DFT results

Within DFT (r2SCAN), orthorhombic Sr6Ag5Zn (space group Cmmm) is found to have a mean Bader charge on strontium atoms of 1.28 e, a mean Bader charge on silver atoms of -1.29 e and a mean Bader charge on zinc atoms of -1.21 e.
Within DFT (r2SCAN), tetragonal MnCoAl2 (space group P4/mmm) is found to have a mean Bader charge on manganese atoms of -1.11 e, a mean Bader charge on cobalt atoms of -1.84 e and a mean Bader charge on aluminum atoms of 1.47 e.
Rb2AgI3 (space group Pnma) was studied in r²SCAN+rVV10, where its mean Bader charge on rubidium atoms equals 0.83 e, its mean Bader charge on silver atoms equals 0.30 e and its mean Bader charge on iodine atoms equals -0.65 e.
Within DFT (r2SCAN), hexagonal Y2Fe7B3 (space group P6/mmm) is found to have a mean Bader charge on yttrium atoms of 1.61 e, a mean Bader charge on iron atoms of -0.06 e and a mean Bader charge on boron atoms of -0.92 e.
Within r²SCAN+rVV10, tetragonal SrZrBi (space group P4/nmm) is found to have a mean Bader charge on strontium atoms of 1.30 e, a mean Bader charge on zirconium atoms of 0.53 e and a mean Bader charge on bismuth atoms of -1.83 e.
triclinic Ca2Bi2O5 (space group P-1) was studied in DFT (r2SCAN), where its mean Bader charge on calcium atoms equals 1.60 e, its mean Bader charge on bismuth atoms equals 1.72 e and its mean Bader charge on oxygen atoms equals -1.33 e.
tetragonal CeRhSi3 (space group I4mm) was studied in DFT (r2SCAN), where its mean Bader charge on cerium atoms equals 1.53 e, its mean Bader charge on rhodium atoms equals -1.54 e and its mean Bader charge on silicon atoms equals 0.00 e.
Within r²SCAN+U, rhombohedral NiBO3 (space group R-3c) is found to have a mean Bader charge on nickel atoms of 1.52 e, a mean Bader charge on boron atoms of 2.42 e and a mean Bader charge on oxygen atoms of -1.31 e.
orthorhombic La7S (space group Cmcm) was studied in DFT (r2SCAN), where its mean Bader charge on lanthanum atoms equals 0.21 e and its mean Bader charge on sulfur atoms equals -1.50 e.
Within r²SCAN+rVV10, monoclinic C6H9Cl3O3 (space group P2_1) is found to have a mean Bader charge on carbon atoms of 0.52 e, a mean Bader charge on hydrogen atoms of 0.11 e, a mean Bader charge on oxygen atoms of -1.19 e and a mean Bader charge on chlorine atoms of -0.18 e.
Within DFT (r2SCAN), orthorhombic La3Cu9Ga2 (space group Immm) is found to have a mean Bader charge on lanthanum atoms of 1.44 e, a mean Bader charge on copper atoms of -0.46 e and a mean Bader charge on gallium atoms of -0.09 e.
monoclinic SrVHTeO6 (space group P2_1/c) was studied in DFT (r2SCAN), where its mean Bader charge on strontium atoms equals 1.69 e, its mean Bader charge on vanadium atoms equals 2.25 e, its mean Bader charge on hydrogen atoms equals 0.64 e, its mean Bader charge on tellurium atoms equals 2.44 e and its mean Bader charge on oxygen atoms equals -1.17 e.
Within DFT (r2SCAN), YO (space group R-3m) is found to have a mean Bader charge on yttrium atoms of 1.51 e and a mean Bader charge on oxygen atoms of -1.51 e.
Within r²SCAN+rVV10, C13H15NO2 (space group P-1) is found to have a mean Bader charge on carbon atoms of 0.11 e, a mean Bader charge on hydrogen atoms of 0.08 e, a mean Bader charge on oxygen atoms of -0.98 e and a mean Bader charge on nitrogen atoms of -0.69 e.
triclinic CsMgFe2I8 (space group P1) was studied in r²SCAN+U+rVV10, where its mean Bader charge on cesium atoms equals 0.85 e, its mean Bader charge on magnesium atoms equals 1.67 e, its mean Bader charge on iron atoms equals 1.08 e and its mean Bader charge on iodine atoms equals -0.59 e.
Within DFT (r2SCAN), Al4CO4 (space group Cmc21) is found to have a mean Bader charge on aluminum atoms of 2.50 e, a mean Bader charge on carbon atoms of -3.05 e and a mean Bader charge on oxygen atoms of -1.74 e.